Computed values

Compound & Space group & Method & Result \\
\hline
Co$_{5}$Gd$_{2}$IrPt$_{4}$ & Immm & MACE-MPA-0 (machine-learned potential) & formation energy -0.40 eV per atom \\
ordered LaCuSb$_{0.5}$P$_{0.5}$ & P-6m2 & PBEsol & bulk modulus 93 GPa \\